We ran DFT (r2SCAN) on the scandium indium silicide Sc$_{6}$InSi$_{2}$ (space group Immm, orthorhombic) and found that its nearest neighbours (Si–Si) is 2.39 Å, its nearest neighbours (Sc–Si) is 2.66 Å and its nearest neighbours (Sc–In) is 3.00 Å.